Within DFT (r2SCAN), YZr2Zn (space group Immm) is found to have a volume-normalized absorption cross section of a small nanosphere in water (400–700 nm) of 14 μm²/μm³ and a volume-normalized absorption cross section of a small nanosphere in water (700–1350 nm) of 4.7 μm²/μm³.
Within DFT (r2SCAN), NbCoNiB2 (space group I-4m2, #119) is found to have a volume-normalized absorption cross section of a small nanosphere in water (400–700 nm) of 16 μm²/μm³ and a volume-normalized absorption cross section of a small nanosphere in water (700–1350 nm) of 4.4 μm²/μm³.
Ce6Mg23Si (space group Fm-3m) was studied in DFT (r2SCAN), where its volume-normalized absorption cross section of a small nanosphere in water (400–700 nm) equals 16 μm²/μm³ and its volume-normalized absorption cross section of a small nanosphere in water (700–1350 nm) equals 4.3 μm²/μm³.
Within r²SCAN+rVV10, HfNbS4 (space group C2/m, #12) is found to have a volume-normalized absorption cross section of a small nanosphere in water (400–700 nm) of 15 μm²/μm³ and a volume-normalized absorption cross section of a small nanosphere in water (700–1350 nm) of 7.7 μm²/μm³.
PtAl3 (space group P21/m, #11) was studied in DFT (r2SCAN), where its volume-normalized absorption cross section of a small nanosphere in water (400–700 nm) equals 13 μm²/μm³ and its volume-normalized absorption cross section of a small nanosphere in water (700–1350 nm) equals 4.2 μm²/μm³.
Sr2In3Ge2 (space group C2/m) was studied in DFT (r2SCAN), where its volume-normalized absorption cross section of a small nanosphere in water (400–700 nm) equals 17 μm²/μm³ and its volume-normalized absorption cross section of a small nanosphere in water (700–1350 nm) equals 4.7 μm²/μm³.
Ni2Ru2Rh (space group C2/m, #12) was studied in DFT (r2SCAN), where its volume-normalized absorption cross section of a small nanosphere in water (400–700 nm) equals 6.6 μm²/μm³ and its volume-normalized absorption cross section of a small nanosphere in water (700–1350 nm) equals 1.7 μm²/μm³.
NpOs2 (space group Fd-3m) was studied in DFT (r2SCAN), where its volume-normalized absorption cross section of a small nanosphere in water (400–700 nm) equals 10 μm²/μm³ and its volume-normalized absorption cross section of a small nanosphere in water (700–1350 nm) equals 2.5 μm²/μm³.